First-principles data

compound	symmetry	case	method	remark	result
V4GaS8	F-43m	(001) surface, 14.4 Å film	PBEsol	-	γ_surf 0.4 J/m²
Li2CrF6	P42/mnm	-	PBEsol	doubtful	largest on-site spin moment 1.608 Bohr magnetons
In3GaSb4	Cm	(010) surface, 11.5 Å film	vdW-DF-cx	doubtful: it includes the strain energy of another functional's geometry	γ_surf 0.5 J/m²
triclinic Hf₂ZrSi₃O₁₂	P1, #1	-	PBE	doubtful: it includes the strain energy of another functional's geometry	mixing energy relative to HfSiO₄ and ZrSiO₄ in the P2 structure -0.522 meV/atom
ZrTiSe₂Te₂	-	iodine replacing selenium (next to 2 Ti and 1 Zr) in a sheet, 8.33% I	LDA	doubtful	DOS within ~0.4 eV of E_F 0.375 states/eV per atom
tetragonal CaMoO₄ (calcium molybdate)	I4₁/a, #88	(001) facet, 8.3 Å film	PBE	doubtful: it includes the strain energy of another functional's geometry	γ_surf 0.4 J/m²
Mg₃H₂Cl₄	-	(100) slab, about 7 Å thick (on the ordered crystal's own axes)	PBEsol	-	CBM depth below vacuum 3.0 eV
CaCd2C3N6	C2/m	(010) surface, 16.0 Å film	r2SCAN	-	IP 5.4 eV